Simulation summary

Task: estimate the r²SCAN+rVV10 result for the reaction O-H* + HfCl4 → O-HfCl3* + HCl at a full inhibitor layer of aniline (bound by aniline + NH2* → C6H6N* + NH3; 3.8 per nm²) on aminated m-HfO₂(001) (3.8 μ-NH₂ and 3.8 μ-OH per nm²) (1.06 nm² periodic slab model) (remark: not checked against measurements; the slab has a lower form).
Answer: E(separated products) − E(separated reactants) -0.17 eV

Q: What does optB88-vdW//r²SCAN+rVV10 give for the reaction C6H9* + H2 → BuCCH + H* at a full inhibitor layer of 1-hexyne (bound by BuCCH → C6H9* + ½ H2; 5.4 per nm²) on bare W(110) (1.48 nm² cell) (remark: r2SCAN+rVV10 missed its lab check on layers' densities and losses)?
A: The ΔE_r for forming the adsorbed products from the non-interacting reactants is -1.24 eV, the E(separated products) − E(separated reactants) is 2.66 eV, the E(separated products) − E(separated reactants), with the surface annealed is 2.43 eV and the E_des of the gaseous product is 3.91 eV.

Task: estimate the r²SCAN+rVV10 result for the reaction O-H* + MoCl5 → O-MoCl4* + HCl at a full inhibitor layer of pyridine (bound by pyridine → C5H4N* + H*; 2.0 per nm²) on a-MoO₃ with 4.1 OH/nm² (Mo native oxide model) (1.46 nm² periodic slab model) (remark: not checked against measurements; a structure isn't fully relaxed; one patch of a glass that a learned potential made).
Answer: E(separated products) − E(separated reactants) -1.23 eV

Task: estimate the rev-vdW-DF2//r²SCAN+rVV10 result for the reaction N-H* + SiMe3(NMe2) → N-SiMe3* + HNMe2 (SiMe3(NMe2) = (dimethylamino)trimethylsilane) on θ-TaN(0001) (full NH layer at the lattice positions of the next N) (0.89 nm² periodic slab model) (remark: not checked against measurements; a structure isn't fully relaxed; its electronic state is in doubt).
Answer: ΔE_r for forming the adsorbed products from the non-interacting reactants -0.59 eV, E(separated products) − E(separated reactants) -0.20 eV and E_des of the gaseous product 0.40 eV

Task: estimate the HSE06-D3(BJ)//r²SCAN+rVV10 result for the reaction N-H* + Rh(acac)3 → N-Rh(acac)2* + Hacac (Rh(acac)3 = tris(acetylacetonato)rhodium) on amorphous Si3N4 with 4.3 NH2 and 4.3 NH per nm² (2.33 nm² cell) (remark: not checked against measurements; its edge-sharing tetrahedra may be unusually reactive; one patch of a glass that a learned potential made; the slab has a lower form).
Answer: ΔE_r for forming the adsorbed products from the non-interacting reactants -0.30 eV, E(separated products) − E(separated reactants) 0.97 eV and E_des of the gaseous product 1.26 eV

Task: estimate the HSE06-D3(BJ)//r²SCAN+rVV10 result for the reaction [C6H6O3P]* + Ru(tmm)(CO)3 → [C6H6O3P]Ru(tmm)(CO)2* + CO (Ru(tmm)(CO)3 = tricarbonyl(trimethylenemethane)ruthenium) at a full inhibitor layer of phenylphosphonic acid (bound by PhPO3H2 + OH* → PC6H6O3* + H2O; 3.4 per nm²) on amorphous SiO2 with 4.1 OH per nm² (1.45 nm² cell) (remark: not checked against measurements; one patch of a glass that a learned potential made; the slab has a lower form).
Answer: ΔE_r for forming the adsorbed products from the non-interacting reactants 0.89 eV and E(separated products) − E(separated reactants) 1.05 eV

Task: estimate the r²SCAN+rVV10 result for the reaction CH3O3S* + H2 → MeSO3H + H* at a full inhibitor layer of methanesulfonic acid (bound by MeSO3H → CH3SO3* + ½ H2; 5.9 per nm²) on clean Mo(110) (1.54 nm² periodic slab model) (remark: this method missed its lab check on layers' densities and losses).
Answer: ΔE_r for forming the adsorbed products from the non-interacting reactants 0.12 eV, E(separated products) − E(separated reactants) 1.43 eV and E_des of the gaseous product 1.31 eV

Task: estimate the r²SCAN+rVV10 result for the reaction Mo(NtBu)2(NMe2)2 → MoC12H30N4(H)* (in which the surface's Si-H bond parts, with what it took from the surface in brackets; Mo(NtBu)2(NMe2)2 = bis(tert-butylimido)bis(dimethylamido)molybdenum) on H-capped silicon (100)-(2×1) surface, one H on each atom of the dimers (2.36 nm² periodic slab model) (remark: not checked against measurements).
Answer: ΔE_r for forming the adsorbed products from the non-interacting reactants -0.42 eV

Task: estimate the optB88-vdW//r²SCAN+rVV10 result for the reaction Mo(PhEt)2 → Mo(PhEt)* + PhEt (Mo(PhEt)2 = bis(ethylbenzene)molybdenum) on amorphous WO₃ with 4.1 × 10¹⁴ OH/cm² (model of W native oxide) (1.46 nm² periodic slab model) (remark: not checked against measurements; one patch of a glass that a learned potential made).
Answer: E(separated products) − E(separated reactants) -0.63 eV

Task: estimate the ωB97M-V//r²SCAN+rVV10 result for the reaction C2H5O* + H2O → EtOH + OH* at a full inhibitor layer of ethanol (bound by EtOH + OH* → C2H5O* + H2O; 4.5 per nm²) on hydroxylated monoclinic ZrO2(-111), with 4.5 bridging OH per nm² (1.33 nm² cell) (remark: r2SCAN+rVV10 missed its lab check on layers' densities and losses).
Answer: ΔE_r for forming the adsorbed products from the non-interacting reactants -0.27 eV

Task: estimate the ωB97M-V//r²SCAN+rVV10 result for the reaction O-H* + Hf(NEtMe)4 → O-Hf(NEtMe)3* + HNEtMe (Hf(NEtMe)4 = tetrakis(ethylmethylamido)hafnium) on OH-terminated 4H-SiC(0001) (one OH per surface Si atom) (1.80 nm² periodic slab model) (remark: not checked against measurements; on the hexagonally stacked one of this polytype's two terraces; the gaseous product is hardly bound there).
Answer: ΔE_r for forming the adsorbed products from the non-interacting reactants -1.59 eV

Q: What does r²SCAN+rVV10 give for the reaction C4H9S* → C4H8 + SH* at a full inhibitor layer of butanethiol (bound by BuSH → C4H9S* + ½ H2; 5.4 per nm²) on clean Pt(111) (1.67 nm² periodic slab model) (remark: this method missed its lab check on layers' densities and losses; the reference surface relaxed to a lower form)?
A: The overall reaction energy to the desorbed, non-interacting products is 1.25 eV.